The reaction Ta-O + HCl → Ta-Cl + H-O of one molecule with one Ta-O bond in Ta2O5 with an amorphous structure (reactant geometry, molecule beside one Ta–O bond (2.01 Å) picked for low saddle-point energy, attacked Ta bound to 5 O, leaving O shared by 3 Ta, angles of 100° and 141° with this bond) was studied in r2SCAN+rVV10 (remark: a learned potential made the glass), where its Bader charge of the attacked Ta equals 2.92 e, its Bader charge of the leaving O equals -1.26 e, its Bader charge of the molecule's Cl equals -0.32 e and its Bader charge of the transferred H equals 0.35 e.